Computed values

Q: What does TASK give for an O vacancy with 2 N in place of 2 O beside it near the interface of orthorhombic HfO2(100) on amorphous SiO2 (at a depth of 0.7 Å in orthorhombic HfO2, measured from interface 1) (remark: one site in one model; the defect moves or rebonds away from this site; includes a wider rearrangement of the stack; the same calculation in HSE06 missed its lab check)?
A: The ε(0/-2) − E_VBM (orthorhombic HfO2) is 4.88 eV.

Q: What does HISS give for an O vacancy near the o-HfO2(100)/a-Al2O3 interface (0.1 Å from interface 2 in a-Al2O3, coordinated by 2 Al and 2 Hf) (remark: one site in one model; a lower structure may be missing; the same calculation in HSE06 missed its lab check)?
A: The ε(+2/0) − E_VBM (orthorhombic HfO2) is 4.97 eV.